Calculated properties

We ran rev-vdW-DF2//r2SCAN+rVV10 on the reaction O-H* + SiH3(NiPr2) → O-SiH3* + HNiPr2 (SiH3(NiPr2) = (diisopropylamino)silane) on methylated amorphous SiO2 (a model of SiOCH), with 2.8 Si-CH3 and 1.4 OH per nm² (1.45 nm² cell) (remark: not checked against measurements; one patch of a glass that a learned potential made; the slab may have a lower form) and found that its ΔE, separated reactants → adsorbed products is -1.14 eV, its reaction energy from the separated reactants to the separated products is -0.78 eV and its reaction energy for desorption of the gaseous product is 0.36 eV.
We ran rev-vdW-DF2 on CH3C(CH3)O adsorbed on the Cu(111) surface and found that its minimum bond length from adsorbed-species oxygen to surface copper is 2.11 angstrom, its C–C bond distance in the adsorbate is 1.50 angstrom and its carbon–oxygen bond length in the adsorbate is 1.24 angstrom.
When the aqueous species Si(OSiH3)(OH)2–OH (before the bond indicated by the dash is attacked) is calculated with ωB97M-V/SMD//B3LYP-D4, the Si-O Wiberg bond order (bond to the leaving group) is 0.75, the intrinsic atomic orbital (IAO) charge on the Si center is 1.97 e, the q_IAO(leaving O) is -0.91 e, the orbital energy of the HOMO is -11.136 eV and the ε_LUMO (orbital may be diffuse) is 0.590 eV.
When an O atom (neighbours Ga at 1.85 Å (which has 4 O), Zn at 1.93 Å (4 O), In at 2.17 Å (6 O); 3.27 Å from the defect) at an O vacancy (charge 0; the missing O was bonded to 1 Ga and 2 Zn; nearest metals Ga at 1.6 Å, Zn at 1.7 Å, Zn at 2.1 Å, Zn at 2.9 Å and Ga at 3.0 Å) in amorphous InGaZnO4 with a low mass density of 5.24 g cm⁻³ is calculated with LAK on r2SCAN geometries (remark: such values missed their lab check; a learned potential made the glass; includes a lasting rearrangement of the glass), the oxygen-17 quadrupolar coupling C_Q is 3.87 MHz and the η (EFG) is 0.40.
We ran DFT-r2SCAN on a Ga atom (bonded to 4 O; 3.96 Å from the defect) at an O vacancy (charge 0; the missing O was bonded to 2 Ga and 2 Zn; nearest metals Zn at 1.6 Å, Ga at 1.6 Å, Zn at 2.2 Å, Ga at 2.3 Å and Ga at 3.2 Å) in amorphous Ga-Zn oxide (Ga:Zn = 5:1) (remark: such values missed their lab check; a learned potential made the glass) and found that its ⁷¹Ga NMR quadrupolar coupling parameter C_Q is 9.9 MHz and its η (EFG) is 0.56.
When the gas-phase protolysis ZrF4 + N2H4 → Zr(NH2NH)F3 + HF is calculated with ωB97X-D3(BJ), the distance between the newly bonded Zr and N atoms in the first product is 2.02 angstrom, the Mayer bond order of the new Zr-N bond in the first product is 1.14, the net atomic charge of Zr in the first product by Hirshfeld partitioning is 0.88 e, the new H–F bond length in the second product is 0.93 angstrom and the Mayer bond index for the H-F bond formed in the second product is 0.97.
We ran transition-state theory on ωB97M-V//r2SCAN+rVV10 on the ligand transfer F* + SiCl2(CH3)2 → Cl* + SiFCl(CH3)2, which hands Cl to a top In atom (originally bonded to 3 O and 3 F) on surface-fluorinated bixbyite In2O3(111) (F coverage: 3.4 atoms/nm²) (A = 1.78 nm² per surface cell) (remark: r2SCAN+rVV10 missed its lab check on barriers) and found that its log10 of the rate in s⁻¹ at which a free site reacts over the barrier with the gas at 1 Torr, 150 °C is -4.1, its log10 of the rate in s⁻¹ at which a free site reacts over the barrier with the gas at 1 Torr, 250 °C is -3.3, its log10 of the rate in s⁻¹ at which a free site reacts over the barrier with the gas at 1 Torr, 350 °C is -2.7, its log10 of the rate coefficient in s⁻¹ for crossing the activation barrier from the adsorbed state, 150 °C is 2.2, its log10 of the rate coefficient in s⁻¹ for crossing the activation barrier from the adsorbed state, 250 °C is 4.0 and its log10 of the rate coefficient in s⁻¹ for crossing the activation barrier from the adsorbed state, 350 °C is 5.2.
We ran DFT-PBEsol on cubic Na1 Pb3 (Pm-3m) (r²SCAN geometry) and found that its ⟨vF⟩ is 10.0 ×10⁵ m/s.